Simulation summary

compound  symmetry  system  functional  average DOS within approximately ±0.2 eV of the Fermi level [states/eV per atom]
Ir2Co2NiAl5  -  (110) film, about 8 Å thick ({101} on the underlying tetragonal axes), with Si for the outermost Al  GGA-PBEsol  0.505
Sc₂NiAl₄Si₂  I4/mmm, #139  (001)-oriented surface, 9.3 Å thick  GGA-PBEsol  0.642